Computed values

When thiophene adsorbed on Si(111), with one H on each top Si atom (molecular adsorption, coverage 0.87 nm⁻²) is calculated with ωB97M-V//r2SCAN+rVV10 (remark: not checked against measurements), the adsorption energy (negative if bound) is -0.38 eV.
We ran optB88-vdW//rev-vdW-DF2 on Co(CH₂CHCH₂)(CO)₃ adsorbed on the CH₂CHCH₂-precovered Si-terminated CoSi₂(111) surface (6.1 CH₂CHCH₂/nm²) (slab area 1.49 × 10⁻¹⁴ cm² per cell) (remark: the same calculation in rev-vdW-DF2 missed its lab check on clean surfaces; the surface itself rearranges) and found that its adsorption energy (negative if bound) is -0.66 eV and its change in adsorption energy from the clean surface (positive if weaker) is 0.03 eV.